Q: What does LDA give for cubic Pd12In3Pb (Im-3m, #229)?
A: The energy of formation is -0.4 eV/atom.

Q: What does PBEsol give for neutral interstitial P in tetragonal Li4BaP2 (I4_1/amd, #141) (relative to the pure elements, supercell of 28 atoms)?
A: The defect formation energy is 0.5 eV.

Q: What does vdW-DF2 give for the (11-20) surface of Ga2NP (P3m1) (5.3 Å film)?
A: The electron affinity is 4.7 eV.

Q: What does PBEsol give for MgZnLa4O8 (Cmmm)?
A: The energy of formation is -3.0 eV/atom.

Q: What does PET-OMat-S (machine-learned potential) give for trigonal Co3AlFe2 (P-3m1, #164)?
A: The energy of formation is -0.2 eV/atom.

Task: estimate the SCAN result for the rhombohedral Al2O3 (11-20) surface (R3m, #160) (4.5 Å thin film) (remark: doubtful: it includes the strain energy of another functional's geometry).
Answer: surface energy 1.7 J/m2
In experiments on Al2O3 (phase not stated), the mean surface energy is 0.905 J/m² (polycrystal).

Q: What does PBEsol give for substitutional Te on the I site (4-fold site) in orthorhombic CsI3 (Pnma, #62) (substitution level 1/24)?
A: The net spin moment of the cell is 1 μB and the largest spin moment on one atom is 0.195 μB.

Q: What does PBEsol give for a neutral Te vacancy in AgAlTe2 (R-3m) (28-atom cell, from the pure elements)?
A: The defect formation energy is 0.9 eV.

Task: estimate the LDA result for the trigonal WMo2CrN4 (11-20) surface (P-3m1, #164) (5.6 Å thin film) (remark: doubtful).
Answer: density of states within about 0.2 eV of the Fermi level 0.630 states/eV per atom

Q: What does HSE03 give for neutral Ga on the Sc site (site 2 of 2) in tetragonal Sc3GaN4 (P4/mmm, #123) (32-atom host supercell)?
A: The calculated widest gap near the Fermi level is 1.446 eV and the calculated gap between filled and empty levels is 1.446 eV.

Q: What does PBEsol+D3 give for zinc-blende InP (F-43m)?
A: The calculated band gap is 0.5 eV.
When it is measured, the band gap is 1.35 eV (cubic (-43m)).

Task: estimate the PBEsol result for InGaS3 (C2/m).
Answer: energy of formation -0.6 eV/atom